Computed values

We ran r2SCAN+rVV10 on r2SCAN geometries on the recoil ejection of H from the surface of clean Si(100)-p(2×2) (buckled dimers) + 0.8 HCl/nm² (H knocked outward at 0° to the surface normal, starting 0.49 Å below the highest atom, 1 H-Si bond to the substrate, 1.18 nm² supercell at 0 K) (remark: the same calculation in r2SCAN missed its lab check on differences between elements' cohesive energies) and found that its neutral H removal energy at frozen geometry is 3.49 eV.